Computed values

Crystal; Case; Functional; Remark; Result
amorphous TiO2 with 4.1 OH per nm²; "reaction O-H* + Ru(EtCp)2 → O-Ru(EtCp)* + EtCpH (Ru(EtCp)2 = bis(ethylcyclopentadienyl)ruthenium) at a full inhibitor layer of bis(dimethylamino)dimethylsilane (bound by SiMe2(NMe2)2 + H* → SiC4H12N* + C2H7N; 2.0 per nm²), 1.46 nm² cell, gas at 10 Pa"; transition-state theory on rev-vdW-DF2//r2SCAN+rVV10; "not checked against measurements; one patch of a glass that a learned potential made; with estimated vibrations"; "Arrhenius activation energy for desorption of the gaseous product at 250 °C 0.65 eV; log10 k_des (k_des in s⁻¹) for the gaseous product at 250 °C 12.0"
amorphous Ta2O5 with 4.7 OH per nm²; reaction Ru(tmm)(CO)3 → Ru(tmm)(CO)2* + CO (Ru(tmm)(CO)3 = tricarbonyl(trimethylenemethane)ruthenium), 1.27 nm² cell, gas at 10 Pa; transition-state theory on r2SCAN+rVV10; "not checked against measurements; one patch of a glass that a learned potential made; the slab has a lower form"; "Arrhenius activation energy for desorption of the gaseous product at 250 °C 0.18 eV; log10 of the prefactor of desorption of the gaseous product in s⁻¹ at 250 °C 14.3; log10 k_des (k_des in s⁻¹) for the gaseous product at 250 °C 12.6"
methylated amorphous SiO2 with 2.8 × 10¹⁴ Si-CH3/cm² and 1.4 × 10¹⁴ OH/cm² (SiOCH model); "reaction O-H* + Ru(acac)2(CO)2 → O-Ru(acac)(CO)2* + Hacac (Ru(acac)2(CO)2 = bis(acetylacetonato)dicarbonylruthenium) at a full inhibitor layer of bis(dimethylamino)dimethylsilane (bound by SiMe2(NMe2)2 + H* → SiC4H12N* + C2H7N; 0.7 per nm²), cell footprint 1.45 nm², gas pressure set to 10 Pa"; transition-state theory on ωB97M-V//r2SCAN+rVV10; "not checked against measurements; one patch of a glass that a learned potential made; the slab may have a lower form; with estimated vibrations"; "Arrhenius activation energy for desorption of the gaseous product at 250 °C 1.27 eV; log10 k_des (k_des in s⁻¹) for the gaseous product at 250 °C 6.6"
Si(100)-(2×1), with one H on each dimer atom; reaction Si-H* + RuCp2 → Si-Ru(C5H5)* + CpH (RuCp2 = bis(cyclopentadienyl)ruthenium), 1.18 nm² cell, gas at 10 Pa; transition-state theory on r2SCAN+rVV10; not checked against measurements; "Arrhenius activation energy for desorption of the gaseous product at 250 °C 0.55 eV; log10 of the prefactor of desorption of the gaseous product in s⁻¹ at 250 °C 18.1; log10 k_des (k_des in s⁻¹) for the gaseous product at 250 °C 12.7"
amorphous WO3 with 4.1 OH/nm² (model of the native oxide on W); reaction O-H* + Ru(EtCp)2 → O-Ru(EtCp)* + EtCpH (Ru(EtCp)2 = bis(ethylcyclopentadienyl)ruthenium), cell footprint 1.46 nm², gas pressure set to 10 Pa; transition-state theory on optB88-vdW//r2SCAN+rVV10; "not checked against measurements; one patch of a glass that a learned potential made"; "Arrhenius activation energy for desorption of the gaseous product at 250 °C 1.22 eV; log10 k_des (k_des in s⁻¹) for the gaseous product at 250 °C 7.8"
amorphous Al2O3 with 7.2 OH per nm²; "reaction [C2H5O]* + MoOCl4 → Cl* + [C2H5O]MoOCl3 at a full inhibitor layer of ethanol (bound by EtOH + OH* → C2H5O* + H2O; 5.4 per nm²), less one molecule per cell,, 1.11 nm² cell, gas at 10 Pa"; transition-state theory on HSE06-D3(BJ)//r2SCAN+rVV10; "not checked against measurements; in the adsorbed product the ligand only bridges to the surface; one patch of a glass that a learned potential made; the slab has a lower form; with estimated vibrations"; "Arrhenius activation energy for desorption of the gaseous product at 400 °C 0.95 eV; log10 k_des (k_des in s⁻¹) for the gaseous product at 400 °C 11.7"
m-ZrO2(-111) hydroxylated with 4.5 bridging OH nm⁻²; "reaction [C4H9S]* + Hf(NMe2)4 → NMe2* + [C4H9S]Hf(NMe2)3 (Hf(NMe2)4 = tetrakis(dimethylamido)hafnium) at a full inhibitor layer of butanethiol (bound by BuSH + OH* → C4H9S* + H2O; 3.0 per nm²), cell footprint 1.33 nm², gas pressure set to 10 Pa"; transition-state theory on r2SCAN+rVV10; "not checked against measurements; in the adsorbed product the ligand only bridges to the surface; with estimated vibrations"; "Arrhenius activation energy for desorption of the gaseous product at 250 °C 1.30 eV; log10 of the prefactor of desorption of the gaseous product in s⁻¹ at 250 °C 24.5; log10 k_des (k_des in s⁻¹) for the gaseous product at 250 °C 11.9"
amorphous HfO2 with 6.7 OH per nm²; reaction OH* + Hhfac → hfac* + H2O (Hhfac = hexafluoroacetylacetone (enol)), 1.19 nm² cell, gas at 10 Pa; transition-state theory on ωB97M-V//r2SCAN+rVV10; "not checked against measurements; one patch of a glass that a learned potential made; other bonds change too; with estimated vibrations"; "Arrhenius activation energy for desorption of the gaseous product at 250 °C 1.75 eV; log10 k_des (k_des in s⁻¹) for the gaseous product at 250 °C -1.7"
amorphous Si3N4 with 4.3 NH2 and 4.3 NH per nm²; "reaction C2H2N3* + H* → triazole at a full inhibitor layer of 1,2,4-triazole (bound by triazole + NH2* → C2H2N3* + NH3; 3.4 per nm²), 1.16 nm² cell"; transition-state theory on optB88-vdW//r2SCAN+rVV10; "r2SCAN+rVV10 missed its lab check on layers' densities and losses; its edge-sharing tetrahedra may be unusually reactive; one patch of a glass that a learned potential made; the slab has a lower form"; "Arrhenius activation energy for desorption of the gaseous product at 250 °C 1.88 eV; log10 k_des (k_des in s⁻¹) for the gaseous product at 250 °C -0.1"
Cu2O(100) slab with 5.6 bridge-bonded OH per nm² (native Cu oxide model); "reaction Ru(C6H6)(chd) → C12H13Ru* + H* (by C-H scission, and then H2O leaves to the gas, taking the surface's OH with it; Ru(C6H6)(chd) = (benzene)(1,3-cyclohexadiene)ruthenium), cell footprint 1.43 nm², gas pressure set to 10 Pa"; transition-state theory on optB88-vdW//r2SCAN+rVV10; not checked against measurements; "Arrhenius activation energy for desorption of the gaseous product at 250 °C 0.56 eV; log10 k_des (k_des in s⁻¹) for the gaseous product at 250 °C 10.2"
bare TiN(100); "reaction [C6H5N]H* + Hf(NMe2)4 → [C6H5N]Hf(NMe2)3* + HNMe2 (Hf(NMe2)4 = tetrakis(dimethylamido)hafnium) at a full inhibitor layer of aniline (bound by aniline → C6H6N* + ½ H2; 4.5 per nm²), less one molecule per cell,, 1.78 nm² cell, gas at 10 Pa"; transition-state theory on optB88-vdW//r2SCAN+rVV10; "not checked against measurements; with estimated vibrations"; "Arrhenius activation energy for desorption of the gaseous product at 250 °C 0.67 eV; log10 k_des (k_des in s⁻¹) for the gaseous product at 250 °C 12.4"
AlN(0001) with θ(NH2) = 0.75 and θ(NH3) = 0.25 per top-layer Al atom; reaction Ru(dmbd)(CO)3 → Ru(dmbd)(CO)2* + CO (Ru(dmbd)(CO)3 = tricarbonyl(2,3-dimethylbutadiene)ruthenium), cell footprint 1.00 nm², gas pressure set to 10 Pa; transition-state theory on r2SCAN+rVV10; "not checked against measurements; the polar slab has an unscreened field"; "Arrhenius activation energy for desorption of the gaseous product at 250 °C 0.13 eV; log10 of the prefactor of desorption of the gaseous product in s⁻¹ at 250 °C 13.7; log10 k_des (k_des in s⁻¹) for the gaseous product at 250 °C 12.5"